DFT results

| Compound | Symmetry | experiment | Functional | Result |
|---|---|---|---|---|
| rutile O$_2$Ta | P4$_2$/mnm | density 10 g/cm³ (tetragonal, 298 K) | r2SCAN | density ρ 10.06 g cm⁻³; formation energy with respect to competing phases 84 meV atom⁻¹; energy of cohesion 7.35 eV/atom; Fermi-level density of states 0.37 per eV per atom |
| Al$_8$PdSc$_2$ | P4/mmm | - | r2SCAN | density ρ 3.64 g cm⁻³; formation energy with respect to competing phases 12 meV atom⁻¹; energy of cohesion 4.25 eV/atom; Fermi-level density of states 0.29 per eV per atom |
| rock-salt SnTe | Fm$\bar{3}$m | density 6.48 g/cm³, cohesive energy 568 kJ/mol (heats of formation) | r2SCAN+rVV10 | density ρ 6.41 g cm⁻³; formation energy with respect to competing phases -42 meV atom⁻¹; energy of cohesion 3.24 eV/atom |
| CrW$_3$ | Fm$\bar{3}$m | - | r2SCAN | density ρ 16.82 g cm⁻³; formation energy with respect to competing phases 123 meV atom⁻¹; energy of cohesion 6.72 eV/atom; Fermi-level density of states 0.33 per eV per atom |
| Ca3Ga2N4 | C2/c | density 4.211 g/cm³ (α, monoclinic, X-ray density) | r2SCAN | density ρ 4.27 g cm⁻³; formation energy with respect to competing phases -36 meV atom⁻¹; energy of cohesion 4.39 eV/atom |
| Au$_3$Zr$_2$ | P4/nmm | - | r2SCAN+rVV10 | density ρ 13.53 g cm⁻³; energy of cohesion 5.31 eV/atom; Fermi-level density of states 0.41 per eV per atom |
| CHfNTa | P4/mmm | - | r2SCAN | density ρ 14.08 g cm⁻³; energy of cohesion 7.92 eV/atom; Fermi-level density of states 0.31 per eV per atom |
| olivine Mg$_2$O$_4$Si | - | density 3.27 g/cm³ (forsterite, single crystal, synthetic, grown from boric acid flux) | r2SCAN | density ρ 3.23 g cm⁻³; formation energy with respect to competing phases -28 meV atom⁻¹; energy of cohesion 5.86 eV/atom |
| Mo$_{15}$O$_{64}$WZr$_8$ | Cm | - | rev-vdW-DF2 | density ρ 4.03 g cm⁻³; formation energy with respect to competing phases 17 meV atom⁻¹ |
| FeGe$_3$Ni$_{12}$ | Im$\bar{3}$m | - | r2SCAN | density ρ 9.24 g cm⁻³; formation energy with respect to competing phases 22 meV atom⁻¹; energy of cohesion 4.70 eV/atom; Fermi-level density of states 0.68 per eV per atom |
| Ca$_2$Rh$_3$ | Cmce | - | r2SCAN | density ρ 6.36 g cm⁻³; formation energy with respect to competing phases 72 meV atom⁻¹; energy of cohesion 4.45 eV/atom; Fermi-level density of states 0.60 per eV per atom |
| Ba$_7$EuO$_{16}$ | Cm | - | PBE0 | density ρ 5.79 g cm⁻³; formation energy with respect to competing phases 87 meV atom⁻¹ |
| BiO$_4$Sc | P2/c | - | PBEsol | density ρ 7.00 g cm⁻³; formation energy with respect to competing phases 49 meV atom⁻¹ |
| Bi$_2$Sc$_3$Te | Cmcm | - | r2SCAN+rVV10 | density ρ 7.06 g cm⁻³; formation energy with respect to competing phases -8 meV atom⁻¹; energy of cohesion 4.42 eV/atom; Fermi-level density of states 0.43 per eV per atom |
| cubic Laves phase Ir$_2$Sc | - | - | r2SCAN | density ρ 14.32 g cm⁻³; energy of cohesion 6.90 eV/atom; Fermi-level density of states 0.606 per eV per atom |
| AgAlSSe | Cc | - | r2SCAN | density ρ 4.48 g cm⁻³; formation energy with respect to competing phases 4 meV atom⁻¹; energy of cohesion 3.81 eV/atom |
| LaMg$_9$Pd$_3$ | C2/m | - | r2SCAN | density ρ 4.24 g cm⁻³; formation energy with respect to competing phases 44 meV atom⁻¹; energy of cohesion 2.82 eV/atom; Fermi-level density of states 0.49 per eV per atom |
| Bi$_2$S$_5$Sr$_2$ | Pnma | - | r2SCAN+rVV10 | density ρ 5.36 g cm⁻³; formation energy with respect to competing phases 21 meV atom⁻¹; energy of cohesion 4.06 eV/atom |
| AsGeW | C2/m | - | r2SCAN | density ρ 10.87 g cm⁻³; formation energy with respect to competing phases 48 meV atom⁻¹; energy of cohesion 4.91 eV/atom; Fermi-level density of states 0.11 per eV per atom |
| Mg4ZnSe5 | R3m | - | r2SCAN | density ρ 3.62 g cm⁻³; formation energy with respect to competing phases 14 meV atom⁻¹; energy of cohesion 3.43 eV/atom |
| SnTe2 | P-3m1 | - | rev-vdW-DF2 | density ρ 6.61 g cm⁻³; formation energy with respect to competing phases 70 meV atom⁻¹; Fermi-level density of states 0.55 per eV per atom |
| Ge$_3$La$_3$Ru | Cmcm | - | r2SCAN | density ρ 7.28 g cm⁻³; formation energy with respect to competing phases 110 meV atom⁻¹; energy of cohesion 5.02 eV/atom; Fermi-level density of states 0.64 per eV per atom |
| In$_{26}$IrN$_{27}$ | F$\bar{4}$3m | - | r2SCANh | density ρ 7.08 g cm⁻³; formation energy with respect to competing phases 99 meV atom⁻¹ |
| CdCu$_2$SSe$_3$Si | Pmn2$_1$ | - | r2SCAN | density ρ 5.18 g cm⁻³; formation energy with respect to competing phases 5 meV atom⁻¹; energy of cohesion 3.52 eV/atom |